Calculated properties

[HSEsol+SOC] LaZnPO in P4/nmm, tetragonal, (101) surface plane, t_film = 10.9 Å: calculated bandgap = 1.79 eV; vs experiment: bulk LaZnPO (P4/nmm): band gap = 1.5 eV (approximate)
[r²SCAN] Ti3Al7 in P-1, triclinic, point defect Al_Ti⁰ (next to 10 Al and 2 Ti), supercell of 30 atoms: mean radial displacement of the defect's first coordination shell (positive outward) = 0.000 Å, maximum atomic displacement in the host lattice = 0.096 Å